Computed values

orthorhombic YAgSn<sub>3</sub> in Pbcm, no. 57 by DFT-r2SCAN → Y 4d partial density of states at the Fermi level per eV per Y atom 0.61, Ag 4d partial density of states at the Fermi level per eV per Ag atom 0.068, Sn 5s partial density of states at the Fermi level per eV per Sn atom 0.041, Sn 5p partial density of states at the Fermi level per eV per Sn atom 0.41
rhombohedral CaY<sub>3</sub>Rh<sub>8</sub> in R3m, no. 160 by DFT-r2SCAN → Ca 3d partial density of states at the Fermi level per eV per Ca atom 0.15, Y 4d partial density of states at the Fermi level per eV per Y atom 0.30, Rh 4d partial density of states at the Fermi level per eV per Rh atom 0.60
orthorhombic TiNbZn in Fmm2, no. 42 by DFT-r2SCAN → Ti 3d partial density of states at the Fermi level per eV per Ti atom 0.65, Nb 4d partial density of states at the Fermi level per eV per Nb atom 0.61, Zn 3d partial density of states at the Fermi level per eV per Zn atom 0.010
orthorhombic VMo<sub>2</sub> in Cmcm, no. 63 by DFT-r2SCAN → V 3d partial density of states at the Fermi level per eV per V atom 0.54, Mo 4d partial density of states at the Fermi level per eV per Mo atom 0.29
orthorhombic Ba<sub>2</sub>Zn<sub>2</sub>In in Immm, no. 71 by DFT-r2SCAN → Ba 5d partial density of states at the Fermi level per eV per Ba atom 1.09, Zn 3d partial density of states at the Fermi level per eV per Zn atom 0.008, In 5s partial density of states at the Fermi level per eV per In atom 0.049, In 5p partial density of states at the Fermi level per eV per In atom 0.53
orthorhombic SrNiPdIn<sub>5</sub> in Imm2, no. 44 by DFT-r2SCAN → Sr 4d partial density of states at the Fermi level per eV per Sr atom 0.25, Ni 3d partial density of states at the Fermi level per eV per Ni atom 0.38, Pd 4d partial density of states at the Fermi level per eV per Pd atom 0.14, In 5s partial density of states at the Fermi level per eV per In atom 0.041, In 5p partial density of states at the Fermi level per eV per In atom 0.24
trigonal Ba<sub>2</sub>Pt<sub>4</sub>InSn in P-3m1, no. 164 by DFT-r2SCAN → Ba 5d partial density of states at the Fermi level per eV per Ba atom 0.28, Pt 5d partial density of states at the Fermi level per eV per Pt atom 0.25, In 5s partial density of states at the Fermi level per eV per In atom 0.068, In 5p partial density of states at the Fermi level per eV per In atom 0.47, Sn 5s partial density of states at the Fermi level per eV per Sn atom 0.044, Sn 5p partial density of states at the Fermi level per eV per Sn atom 0.52
hexagonal Ba<sub>2</sub>Pt<sub>12</sub>Ga<sub>7</sub> in P-6, no. 174 by DFT-r2SCAN → Ba 5d partial density of states at the Fermi level per eV per Ba atom 0.36, Pt 5d partial density of states at the Fermi level per eV per Pt atom 0.30, Ga 4s partial density of states at the Fermi level per eV per Ga atom 0.099, Ga 4p partial density of states at the Fermi level per eV per Ga atom 0.32
rhombohedral ScMgPd<sub>4</sub>In<sub>2</sub> in R-3m, no. 166 by DFT-r2SCAN → Sc 3d partial density of states at the Fermi level per eV per Sc atom 0.49, Pd 4d partial density of states at the Fermi level per eV per Pd atom 0.17, In 5s partial density of states at the Fermi level per eV per In atom 0.055, In 5p partial density of states at the Fermi level per eV per In atom 0.45
tetragonal Ti<sub>2</sub>IrPt in P4/mmm, no. 123 by DFT-r2SCAN → Ti 3d partial density of states at the Fermi level per eV per Ti atom 1.09, Ir 5d partial density of states at the Fermi level per eV per Ir atom 0.21, Pt 5d partial density of states at the Fermi level per eV per Pt atom 0.25
rhombohedral Ag<sub>8</sub>Ga<sub>6</sub>Sn in R-3, no. 148 by DFT-r2SCAN → Ag 4d partial density of states at the Fermi level per eV per Ag atom 0.054, Ga 4s partial density of states at the Fermi level per eV per Ga atom 0.096, Ga 4p partial density of states at the Fermi level per eV per Ga atom 0.40, Sn 5s partial density of states at the Fermi level per eV per Sn atom 0.093, Sn 5p partial density of states at the Fermi level per eV per Sn atom 0.41
orthorhombic ScPt<sub>2</sub>Zn in Pmmn, no. 59 by DFT-r2SCAN → Sc 3d partial density of states at the Fermi level per eV per Sc atom 0.56, Pt 5d partial density of states at the Fermi level per eV per Pt atom 0.15, Zn 3d partial density of states at the Fermi level per eV per Zn atom 0.007
CrZn2Al in P4/mmm by DFT-r2SCAN → Cr 3d partial density of states at the Fermi level per eV per Cr atom 0.52, Zn 3d partial density of states at the Fermi level per eV per Zn atom 0.010, Al 3p partial density of states at the Fermi level per eV per Al atom 0.24
orthorhombic Ca<sub>3</sub>Pd<sub>2</sub>Ge<sub>3</sub> in Cmcm, no. 63 by DFT-r2SCAN → Ca 3d partial density of states at the Fermi level per eV per Ca atom 0.41, Pd 4d partial density of states at the Fermi level per eV per Pd atom 0.35, Ge 4s partial density of states at the Fermi level per eV per Ge atom 0.031, Ge 4p partial density of states at the Fermi level per eV per Ge atom 0.79
monoclinic Mo<sub>2</sub>Ni<sub>3</sub>Ir<sub>4</sub> in C2/m, no. 12 by DFT-r2SCAN → Mo 4d partial density of states at the Fermi level per eV per Mo atom 0.67, Ni 3d partial density of states at the Fermi level per eV per Ni atom 1.11, Ir 5d partial density of states at the Fermi level per eV per Ir atom 0.84
monoclinic Eu<sub>2</sub>O<sub>2</sub>(SO<sub>4</sub>) in C2/c, no. 15 by DFT-r2SCAN → Eu 5d partial density of states at the Fermi level per eV per Eu atom 0.011, Eu 4f partial density of states at the Fermi level per eV per Eu atom 0.39, S 3p partial density of states at the Fermi level per eV per S atom 0.001, O 2p partial density of states at the Fermi level per eV per O atom 0.024
Nb3GeB in Cmcm by DFT-r2SCAN → Nb 4d partial density of states at the Fermi level per eV per Nb atom 0.46, Ge 4s partial density of states at the Fermi level per eV per Ge atom 0.004, Ge 4p partial density of states at the Fermi level per eV per Ge atom 0.059, B 2p partial density of states at the Fermi level per eV per B atom 0.092
Au2Zn3 in P-3m1 by DFT-r2SCAN → Au 5d partial density of states at the Fermi level per eV per Au atom 0.049, Zn 3d partial density of states at the Fermi level per eV per Zn atom 0.006
SrGeN in P4/nmm by DFT-r2SCAN → Sr 4d partial density of states at the Fermi level per eV per Sr atom 0.075, Ge 4s partial density of states at the Fermi level per eV per Ge atom 0.036, Ge 4p partial density of states at the Fermi level per eV per Ge atom 0.31, N 2p partial density of states at the Fermi level per eV per N atom 0.17
tetragonal La<sub>2</sub>Ni<sub>4</sub>GaGe<sub>3</sub> in P-4m2, no. 115 by DFT-r2SCAN → La 5d partial density of states at the Fermi level per eV per La atom 0.79, La 4f partial density of states at the Fermi level per eV per La atom 0.083, Ni 3d partial density of states at the Fermi level per eV per Ni atom 0.71, Ga 4s partial density of states at the Fermi level per eV per Ga atom 0.035, Ga 4p partial density of states at the Fermi level per eV per Ga atom 0.51, Ge 4s partial density of states at the Fermi level per eV per Ge atom 0.031
Ti8AlSn2 in C2/m by DFT-r2SCAN → Ti 3d partial density of states at the Fermi level per eV per Ti atom 0.84, Al 3p partial density of states at the Fermi level per eV per Al atom 0.13, Sn 5s partial density of states at the Fermi level per eV per Sn atom 0.019, Sn 5p partial density of states at the Fermi level per eV per Sn atom 0.15
hexagonal V<sub>2</sub>Ag<sub>3</sub>Sb<sub>4</sub> in P6<sub>3</sub>/mmc, no. 194 by DFT-r2SCAN → V 3d partial density of states at the Fermi level per eV per V atom 0.81, Ag 4d partial density of states at the Fermi level per eV per Ag atom 0.068, Sb 5s partial density of states at the Fermi level per eV per Sb atom 0.012, Sb 5p partial density of states at the Fermi level per eV per Sb atom 0.32
BaHg6 in Pnma by DFT-r2SCAN → Ba 5d partial density of states at the Fermi level per eV per Ba atom 0.92, Hg 5d partial density of states at the Fermi level per eV per Hg atom 0.008
monoclinic Hg<sub>3</sub>TeS<sub>2</sub> in Cc, no. 9 by r²SCAN+rVV10 → Hg 5d partial density of states at the Fermi level per eV per Hg atom 0.001, Te 5s partial density of states at the Fermi level per eV per Te atom 0.00, Te 5p partial density of states at the Fermi level per eV per Te atom 0.011, S 3p partial density of states at the Fermi level per eV per S atom 0.006